We ran TASK on r²SCAN geometries on GaN (P63mc) with In on 2.78% of the Ga sites (1.2×10²¹ cm⁻³) (periodic array of neutral dopants, at the undoped r2SCAN lattice, no spin-orbit coupling) (remark: not checked against measurements) and found that its conduction band velocity renormalization v/v_undoped at the nominal Fermi level for one electron per dopant (corrected for Brillouin-zone folding) is 0.99, its spectral weight of the unfolded conduction band at the level corresponding to one electron per dopant is 98 %, its projection of the conduction band onto In atoms at the Fermi energy for one electron per dopant atom is 2.7 % and its fraction of the conduction band on the replaced host atom prior to doping, at the filling level for one electron per dopant is 1.0 %.

When GaN (space group P63mc) doped with 2.7×10²¹ cm⁻³ Zr (6.25% of the Ga sublattice) (periodic array of neutral dopants, at the undoped r2SCAN lattice, no spin-orbit coupling) is calculated with HSE06 on r²SCAN geometries (remark: not checked against measurements; dopant states pin the Fermi level, so the carrier count is an estimate), the band velocity relative to the undoped band's (corrected for the array's band folding, conduction band, at the level that 0.5 electrons per dopant would reach) is 1, the spectral weight kept by the unfolded band (conduction band, at the level that 0.5 electrons per dopant would reach) is 90 %, the share of the band on Zr (conduction band, at the level that 0.5 electrons per dopant would reach) is 3.2 % and the share of the band on the replaced atom before doping (conduction band, at the level that 0.5 electrons per dopant would reach) is 2.2 %.